We ran PBEsol on AlInNb2O8 (space group Cm, #8) and found that its directional harmonic mean hole mass ⟨1/mh*⟩⁻¹ is 2.729 mₑ, its Hill shear modulus is 54.54 GPa, its isotropic Young's modulus in the Voigt–Reuss–Hill (VRH) scheme is 147.9 GPa, its frequency of the highest optical mode at Γ in the computed cell is 923.4 cm⁻¹, its AlNbO4–InNbO4 mixing energy (C2/m endmembers as reference) is 44.12 meV per atom and its Hill-averaged Poisson ratio is 0.356. We ran LDA on Al2SSe2 (space group Cm, #8) (remark: doubtful) and found that its directional harmonic mean hole mass ⟨1/mh*⟩⁻¹ is 0.801 mₑ. We ran WC on CaZnO2 (space group P-4m2) and found that its directional harmonic mean hole mass ⟨1/mh*⟩⁻¹ is 3.397 mₑ. We ran HLE17 on Ca6SSe5 (space group C2/m, #12) and found that its directional harmonic mean hole mass ⟨1/mh*⟩⁻¹ is 0.537 mₑ. When AuI7PbSn (space group P1, #1) is calculated with PBEsol (remark: doubtful), the directional harmonic mean hole mass ⟨1/mh*⟩⁻¹ is 0.720 mₑ. When Rb2AuBr (space group Fm-3m) is calculated with r²SCAN, the directional harmonic mean hole mass ⟨1/mh*⟩⁻¹ is 1.030 mₑ, the Hill shear modulus is 9.73 GPa, the isotropic Young's modulus in the Voigt–Reuss–Hill (VRH) scheme is 24.30 GPa, the elastic stiffness c11 is 32.46 GPa and the elastic stiffness c12 is 7.92 GPa. When Pb2CdS2Se (space group P-3m1) is calculated with OFR2, the directional harmonic mean hole mass ⟨1/mh*⟩⁻¹ is 0.521 mₑ. When BiGaO3 (space group R-3, #148) is calculated with SG4, the directional harmonic mean hole mass ⟨1/mh*⟩⁻¹ is 1.512 mₑ. When Br2Cl4MnRb2 (space group I4/mmm, #139) is calculated with rSCAN (remark: doubtful), the directional harmonic mean hole mass ⟨1/mh*⟩⁻¹ is 1.512 mₑ. We ran LDA on BaBi2S4 (space group Cmcm, #63) (remark: doubtful) and found that its directional harmonic mean hole mass ⟨1/mh*⟩⁻¹ is 0.402 mₑ. When CdO16W4Zn3 (space group P2, #3) is calculated with r²SCAN+D3(BJ)-ATM (remark: doubtful), the directional harmonic mean hole mass ⟨1/mh*⟩⁻¹ is 1.144 mₑ. We ran r²SCAN-L on Au2InSScSe3 (space group P1, #1) (remark: doubtful) and found that its directional harmonic mean hole mass ⟨1/mh*⟩⁻¹ is 0.916 mₑ. We ran LDA on AlNbO4 (space group F-43m) (remark: doubtful) and found that its directional harmonic mean hole mass ⟨1/mh*⟩⁻¹ is 2.254 mₑ. When F6IrLu (space group R-3, #148) is calculated with BLYP (remark: doubtful), the directional harmonic mean hole mass ⟨1/mh*⟩⁻¹ is 4.259 mₑ. When GeHfO8Sn2 (space group Cmmm, #65) is calculated with r²SCAN, the directional harmonic mean hole mass ⟨1/mh*⟩⁻¹ is 1.662 mₑ, the Hill shear modulus is 108.3 GPa, the isotropic Young's modulus in the Voigt–Reuss–Hill (VRH) scheme is 279.3 GPa, the Hill-averaged Poisson ratio is 0.289 and the longitudinal sound velocity vl (polycrystalline) is 7.012 km/s. We ran LDA on Sn4ZrS4Se6 (space group P3m1) and found that its directional harmonic mean hole mass ⟨1/mh*⟩⁻¹ is 0.656 mₑ. We ran MGGAC on In5P2As3 (space group I-4m2) and found that its directional harmonic mean hole mass ⟨1/mh*⟩⁻¹ is 0.189 mₑ. When O12Sb6W (space group R-3, #148) is calculated with PBEsol, the directional harmonic mean hole mass ⟨1/mh*⟩⁻¹ is 1.117 mₑ, the Hill shear modulus is 17.01 GPa, the isotropic Young's modulus in the Voigt–Reuss–Hill (VRH) scheme is 43.46 GPa, the elastic stiffness c11 is 48.51 GPa, the elastic stiffness c12 is 20.09 GPa and the elastic stiffness c13 is 13.80 GPa. We ran r²SCAN+D3(BJ) on Hf2TiSeS5 (space group P1) and found that its directional harmonic mean hole mass ⟨1/mh*⟩⁻¹ is 0.654 mₑ, its frequency of the highest optical mode at Γ in the computed cell is 335.1 cm⁻¹ and its Hf2TiSe6–Hf2TiS6 mixing energy (R-3 endmembers as reference) is 0.789 meV per atom. When BGaInP3 (space group Imm2, #44) is calculated with r²SCAN, the directional harmonic mean hole mass ⟨1/mh*⟩⁻¹ is 0.233 mₑ. We ran GFN1-xTB (tight binding) on B4N3P (space group Cm) and found that its directional harmonic mean hole mass ⟨1/mh*⟩⁻¹ is 0.498 mₑ, its Hill shear modulus is 242.5 GPa, its isotropic Young's modulus in the Voigt–Reuss–Hill (VRH) scheme is 570.1 GPa, its Hill-averaged Poisson ratio is 0.175 and its empirical-model Hv is 36.62 GPa. We ran HLE16 on BrH4IRb6 (space group C2/m, #12) (remark: doubtful) and found that its directional harmonic mean hole mass ⟨1/mh*⟩⁻¹ is 5.634 mₑ. We ran N12 on La8S9Se3 (space group Pm, #6) and found that its directional harmonic mean hole mass ⟨1/mh*⟩⁻¹ is 0.620 mₑ and its La2S3–La2Se3 mixing energy (Pnma endmembers as reference) is 5.047 meV per atom. When Ca2MgTe3 (space group P-3m1, #164) is calculated with SCAN+rVV10, the directional harmonic mean hole mass ⟨1/mh*⟩⁻¹ is 0.364 mₑ. We ran HSE06 on AlInS4Zn (space group I-4, #82) (remark: doubtful) and found that its directional harmonic mean hole mass ⟨1/mh*⟩⁻¹ is 0.587 mₑ. We ran PBEsol on Li2CaOTe (space group P4/mmm) and found that its directional harmonic mean hole mass ⟨1/mh*⟩⁻¹ is 0.570 mₑ, its Hill shear modulus is 39.76 GPa, its isotropic Young's modulus in the Voigt–Reuss–Hill (VRH) scheme is 96.62 GPa, its elastic stiffness c11 is 85.98 GPa and its elastic stiffness c12 is 50.45 GPa. When Ag2SrTe2 (space group P-3m1, #164) is calculated with AM05, the directional harmonic mean hole mass ⟨1/mh*⟩⁻¹ is 0.201 mₑ. We ran WC+SOC on BaCaPBr (space group R3m) and found that its directional harmonic mean hole mass ⟨1/mh*⟩⁻¹ is 0.805 mₑ. We ran PBEsol on AlO6Pb2Ta (space group Fm-3m, #225) and found that its directional harmonic mean hole mass ⟨1/mh*⟩⁻¹ is 0.430 mₑ, its Hill shear modulus is 98.01 GPa, its isotropic Young's modulus in the Voigt–Reuss–Hill (VRH) scheme is 250.6 GPa, its elastic stiffness c11 is 297.9 GPa and its elastic stiffness c12 is 133.8 GPa. We ran AK13 on AgK5O2Te (space group P4/mmm, #123) (remark: doubtful) and found that its directional harmonic mean hole mass ⟨1/mh*⟩⁻¹ is 3.372 mₑ. When Cd2Mg2Se5Zn (space group R3m, #160) is calculated with optB86b-vdW, the directional harmonic mean hole mass ⟨1/mh*⟩⁻¹ is 0.330 mₑ. We ran r²SCAN+D3(BJ) on GaIn2Se2Te (space group P3m1, #156) and found that its directional harmonic mean hole mass ⟨1/mh*⟩⁻¹ is 0.276 mₑ.